## 3C-SiC:NV⁻ (side C, strain ε = (+2%, +2%, 0%))
VASP (PBE) results
D value: 1360 MHz
rhombic zero-field splitting parameter E: 527 MHz
isotropic ¹³C HFCC at C1: 40.3 MHz